Computed values

- ligand exchange reaction [Pd(C₂H₃N₃)(H₂O)₃]²⁺ + C₂H₃N₃ → [Pd(C₂H₃N₃)₂(H₂O)₂]²⁺ + H₂O in water, ligand, in any protonation state: 1,2,4-triazole: PBE0-D3(BJ)/SMD//B3LYP-D4 with 12 explicit outer waters (remark: the same calculation in ωB97M-V/SMD missed its lab check; the method's mean absolute error on like measurements is 3.3 log units) log10 of the binding constant at 25 °C 9.2
- alpha-gallium oxide, point defect Zr_Ga, charge +1: r²SCAN + T-matrix (remark: not checked against measurements; the defect's scattering is probably a little low; a charged defect's resonance can depend on the cell's size) lowest resonant phonon-scattering frequency (sharp or broad, from the scattering phase shifts) 4.1 THz